First-principles data

We ran r2SCAN meta-GGA on GaSb (F-43m) with Be on 6.25% of the Ga sites (1.1×10²¹ cm⁻³) (periodic array of neutral dopants, at the undoped r2SCAN+rVV10 lattice) (remark: not checked against measurements) and found that its calculated band gap change due to dopant-induced lattice strain alone is 0.129 eV.
When GaSb:Mg (F-43m, N_Mg = 5.5×10²⁰ cm⁻³, 3.12% of Ga sites) (periodic array of neutral dopants, at the undoped r2SCAN+rVV10 lattice) is calculated with r2SCAN meta-GGA (remark: not checked against measurements), the calculated band gap change due to dopant-induced lattice strain alone is -0.033 eV.
When 3C-SiC (space group F-43m) doped with 3.0×10²¹ cm⁻³ V occupying 6.25% of the Si sites (periodic array of neutral dopants, at the undoped r2SCAN lattice, site symmetry -42m) is calculated with r2SCAN meta-GGA (remark: not checked against measurements; another form is close in energy, and other methods may prefer it), the calculated band gap change due to dopant-induced lattice strain alone is 0.008 eV.